Computed values

formula	space group	case	theory	result
Mg$_6$YAg$_4$	#187	neutral silver monovacancy (9-fold site), supercell size: 33 atoms	DFT (r2SCAN)	DOS within ~0.4 eV of E$_F$ 0.405 states/eV per atom
La$_4$RhPtTe$_2$	#10	-	optPBE-vdW	DOS within ~0.4 eV of E$_F$ 0.631 states/eV per atom
Eu2Zn3In	Cm	-	hybrid DFT (HSE06)	DOS within ~0.4 eV of E$_F$ 0.498 states/eV per atom; spin polarization near the Fermi level 3.81 %; highest spin moment of any atom 7.030 Bohr magnetons; energy of mixing ΔE$_{mix}$ (reference states: EuIn$_2$ and EuZn$_2$, both in space group Imma) -6.749 meV per atom
Y2Ir4GaGe3	P-4m2	neutral Ir vacancy (site 3 of 3), 30-atom cell	HSE12s	DOS within ~0.4 eV of E$_F$ 0.381 states/eV per atom
LaCoZn	#157	neutral interstitial argon, supercell size: 27 atoms	DFT (r2SCAN)	DOS within ~0.4 eV of E$_F$ 0.677 states/eV per atom
Sr$_4$MoVO$_8$	#65	neutral interstitial strontium, supercell size: 28 atoms	DFT (r2SCAN)	DOS within ~0.4 eV of E$_F$ 0.218 states/eV per atom; spin polarization near the Fermi level 85.65 %; net spin magnetisation per cell 7.863 Bohr magnetons; highest spin moment of any atom 1.493 Bohr magnetons
Sc2IrCu	Fm-3m	neutral Cu vacancy, 32-atom cell	DFT (r2SCAN)	DOS within ~0.4 eV of E$_F$ 0.567 states/eV per atom
LaPd8Cu4	C2/m	Cd substituting for Pd (12-fold site), 1 in 16	r²SCAN+SOC	DOS within ~0.4 eV of E$_F$ 0.450 states/eV per atom